[OFR2] Pt2In3, thin (0001)-oriented layer, t ≈ 11 Å, outermost In atoms replaced with Zn: density of electronic states g(E) within roughly 0.2 eV on either side of the Fermi level = 0.407 states/eV per atom
[r²SCAN] Rb3O4F(110) slab (#139), thickness t = 11.4 Å: density of electronic states g(E) within roughly 0.2 eV on either side of the Fermi level = 1.474 states/eV per atom
[r²SCAN] MgTi2Mo(110) slab (#123), thickness t = 6.8 Å: density of electronic states g(E) within roughly 0.2 eV on either side of the Fermi level = 1.335 states/eV per atom
[GGA-PBEsol] Nb5Ru(110) slab (#123), thickness t = 4.5 Å: density of electronic states g(E) within roughly 0.2 eV on either side of the Fermi level = 1.267 states/eV per atom
[LDA] Mg2Rh (#63): density of electronic states g(E) within roughly 0.2 eV on either side of the Fermi level = 0.286 states/eV per atom
[r²SCAN] Ti2RhSi2 (P4/mbm), (100) surface, 12.2 Å film: density of electronic states g(E) within roughly 0.2 eV on either side of the Fermi level = 0.528 states/eV per atom
[GGA-PBEsol] CaAg2Ga2(100) slab (#129), thickness t = 4.3 Å (remark: doubtful): density of electronic states g(E) within roughly 0.2 eV on either side of the Fermi level = 0.667 states/eV per atom
[r²SCAN+rVV10] RhPd4(10-11) slab (#166), thickness t = 9.4 Å: density of electronic states g(E) within roughly 0.2 eV on either side of the Fermi level = 1.856 states/eV per atom
[r²SCAN] Cr3Rh7 (C2/m), (110) surface, 14.4 Å film (remark: not the ground state; doubtful): density of electronic states g(E) within roughly 0.2 eV on either side of the Fermi level = 1.022 states/eV per atom, DOS spin polarization near EF = 35.78 %
[r²SCAN] ZrTiMo2C4(010) slab (#12), thickness t = 6.2 Å: density of electronic states g(E) within roughly 0.2 eV on either side of the Fermi level = 0.514 states/eV per atom
[GGA-PBEsol] WRh3(10-10) slab (#194), thickness t = 9.4 Å: density of electronic states g(E) within roughly 0.2 eV on either side of the Fermi level = 0.977 states/eV per atom
[HSE] Y3Zn2Ga, (110) film, about 8 Å thick, with In for the outermost Ga: density of electronic states g(E) within roughly 0.2 eV on either side of the Fermi level = 0.605 states/eV per atom
[GGA-PBEsol] La6Te3SeS2(010) slab (#12), thickness t = 12.9 Å: density of electronic states g(E) within roughly 0.2 eV on either side of the Fermi level = 0.557 states/eV per atom
[r²SCAN] SnSi3C(11-20) slab (#160), thickness t = 7.4 Å: density of electronic states g(E) within roughly 0.2 eV on either side of the Fermi level = 0.203 states/eV per atom
[HISS] HfNiSi3(100) slab (#65), thickness t = 7.7 Å: density of electronic states g(E) within roughly 0.2 eV on either side of the Fermi level = 0.237 states/eV per atom
[vdW-DF3-opt2] LaIr2GeSi (I4mm), (100) surface, 16.5 Å film: density of electronic states g(E) within roughly 0.2 eV on either side of the Fermi level = 0.476 states/eV per atom
[r²SCAN] gadolinium monosilicide, thin (010)-oriented layer, t ≈ 8 Å, outermost Gd atoms replaced with Ti: density of electronic states g(E) within roughly 0.2 eV on either side of the Fermi level = 0.457 states/eV per atom, DOS spin polarization near EF = 41.52 %, maximum local spin moment = 7.278 μB
[r²SCAN+SOC] CsF2(001) slab (#139), thickness t = 10.7 Å: density of electronic states g(E) within roughly 0.2 eV on either side of the Fermi level = 0.835 states/eV per atom
[r²SCAN] La5AgZn4, thin (110)-oriented layer, t ≈ 8 Å, outermost Ag atoms replaced with Cu: density of electronic states g(E) within roughly 0.2 eV on either side of the Fermi level = 0.869 states/eV per atom
[HSE] Ti2VSi3 (Amm2): density of electronic states g(E) within roughly 0.2 eV on either side of the Fermi level = 0.352 states/eV per atom
[optPBE-vdW] SnTe5(100) slab (#10), thickness t = 16.4 Å: density of electronic states g(E) within roughly 0.2 eV on either side of the Fermi level = 0.751 states/eV per atom
[r²SCAN] ScFeSi (I4/mmm), (100) surface, 3.8 Å film: density of electronic states g(E) within roughly 0.2 eV on either side of the Fermi level = 0.705 states/eV per atom, DOS spin polarization near EF = -11.10 %, maximum local spin moment = 3.128 μB
[HSE06+D3(BJ)] Ta2W3S10 (Cm), sheet, 2 layers: density of electronic states g(E) within roughly 0.2 eV on either side of the Fermi level = 0.231 states/eV per atom
[HSE] TiV4Cr(010) slab (#12), thickness t = 4.1 Å: density of electronic states g(E) within roughly 0.2 eV on either side of the Fermi level = 1.001 states/eV per atom